Formula  Case  Functional  Remark  Result
amorphous HfO2 with 6.7 OH per nm²  band of the bend of OH bonded to two Hf (mixed with the Hf-O stretch of OH bonded to two Hf; symmetric Hf-O stretch of OH bonded to two Hf; the 6th highest in wavenumber of 7 such; one mode per cell) at the reacting site after the step O-HfCl3* + H2O → O-HfCl2(OH)* + HCl (earlier: HfCl4 binds at O-H and loses Cl as HCl), 1.2 nm² cell  r2SCAN+rVV10  such values missed their lab check in r2SCAN+rVV10; one small patch, and a learned potential made the glass; the product may have lower forms  harmonic vibrational wavenumber ν̃ 579 cm⁻¹
bare Si(100) slab with p(2×2) dimer buckling  C atom (bonded to H and 2 C, and to Si of the surface) of intact adsorbed CoCp(CO)2, coverage 0.85 × 10¹⁴ cm⁻²  r2SCAN ΔSCF on r2SCAN+rVV10 geometries  not checked against measurements; partly dissociated, with a bond stretched by over 18%  initial-state part of the C 1s shift (relative to C bonded to H, 2 C and Co in gaseous CoCp(CO)2) 0.43 eV
gas-phase proton-transfer reaction MoCl₃F₂ + HF → MoCl₂F₃ + HCl  -  ωB97X-D3(BJ)  -  S(TS) − S(separated reactants) at 298 K and 1 bar on the doublet spin surface -147.3 J/(mol K); ZPE(TS) − ΣZPE(isolated reactants) for the doublet path -3.0 kJ/mol
hydroxylated α-cristobalite SiO₂(101) (single silanols, 4.9 OH/nm²)  reaction O-AlMe2* + AcOH → O-AlMe(OAc)* + CH4 (co-reactant's ligand exchange; following O-H* + AlMe3 → O-AlMe2* + CH4; the grafted Al is bonded to one O and one OH of the surface), computational cell spanning 1.63 nm^2  transition-state theory on HSE06-D3(BJ)//r2SCAN+rVV10 with a ωB97M-V cluster correction  r2SCAN+rVV10 missed its lab check on barriers  log10 k for the surface reaction of the adsorbed reactant (k in s⁻¹, 100 °C) 8.1; log10 k for the surface reaction of the adsorbed reactant (k in s⁻¹, 200 °C) 9.2; log10 k for the surface reaction of the adsorbed reactant (k in s⁻¹, 300 °C) 10.0; log10 k for the surface reaction of the adsorbed reactant (k in s⁻¹, 400 °C) 10.5